First-principles data

Ti2NbGe3 (P-6m2) | DFT (PBEsol) | density of states within about 0.2 eV of the Fermi level: 0.613 states/eV per atom | Drude plasma energy (mean over directions): 4.916 eV | Drude plasma energy (in the basal plane): 5.647 eV | Drude plasma energy (along c): 2.954 eV | resistivity times mean free path, ρλ (mean over directions): 11.47 10⁻¹⁶ Ω m² | resistivity times mean free path, ρλ (in the basal plane): 8.870 10⁻¹⁶ Ω m²
rhombohedral KIrS₂ (R3m) | SCAN | hole mass (harmonic mean over directions): 0.950 m_e